orthorhombic Y4AuGa3 (Pmm2, No. 25)
functional: r2SCAN
volume per atom: 24.0 Å³ per atom

monoclinic Ca2FeTaO6 (P2_1/m, No. 11)
functional: r²SCAN+U
pressure derivative of the band gap: -1.2 meV/GPa
calculated ∂Eg/∂(ln V): 0.22 eV
calculated dE_g^dir/d ln V: -0.11 eV
slope of ln(magnetic moment) vs. ln(volume): 0.05
bulk modulus: 173 GPa

La2MgAl (Fm-3m)
functional: r2SCAN
La 5d contribution to N(EF) in states per eV per La atom: 1.06
La 4f contribution to N(EF) in states per eV per La atom: 0.095
Al 3p contribution to N(EF) in states per eV per Al atom: 0.25

PdAl3 (Pnma)
functional: r2SCAN
mean Pd Bader volume: 33.1 Å³
mean Al Bader volume: 10.6 Å³

tetragonal EuCuGa3 (I4mm, No. 107)
functional: r2SCAN
electronic DOS at the Fermi energy: 0.52 per eV per atom

trigonal ordered Rb0.5K1.5SeO3 (P-3, No. 147)
functional: r²SCAN shifted to the HSE06 gap
refractive index perpendicular to the c axis at 589 nm: 1.69
refractive index at 589 nm for light polarized along c: 1.58

orthorhombic Ba3Zn3In8 (Immm, No. 71)
functional: r2SCAN
Ba 5d contribution to N(EF) in states per eV per Ba atom: 0.36
Zn 3d contribution to N(EF) in states per eV per Zn atom: 0.006
In 5s contribution to N(EF) in states per eV per In atom: 0.051
In 5p contribution to N(EF) in states per eV per In atom: 0.24

orthorhombic Eu3CmV4O16 (C222, No. 21)
functional: r2SCAN
Eu spin moment magnitude (with SOC): 5.93 μB
absolute local spin moment on curium including SOC: 6.16 μB
spin contribution to the total magnetic moment with SOC: 24.75 μB per formula unit

monoclinic RbCuTiTe2Se (P2_1/m, No. 11)
functional: r²SCAN+rVV10
nearest-neighbour bond length d(Cu–Te): 2.58 Å
nearest-neighbour bond length d(Ti–Se): 2.58 Å
nearest-neighbour bond length d(Rb–Se): 3.38 Å

monoclinic Sr2La3NpN6 (C2/m, No. 12)
functional: r2SCAN
net magnetic moment μ: 0.00 μB per atom

rhombohedral Zr2CuAl3 (R-3m, No. 166)
functional: r2SCAN
mean Bader charge on zirconium atoms: 1.05 e
mean Bader charge on copper atoms: -1.63 e
mean Bader charge on aluminum atoms: -0.16 e

triclinic ScHfV2O6 (P1, No. 1)
functional: r²SCAN+U
Sc 3d PDOS per atom integrated over occupied states: 1.2
occupied Sc 3d band centre relative to the VBM: -5.28 eV
Hf 5d PDOS per atom integrated over occupied states: 1.7
occupied Hf 5d band centre relative to the VBM: -5.90 eV
V 3d PDOS per atom integrated over occupied states: 3.3
occupied V 3d band centre relative to the VBM: -2.07 eV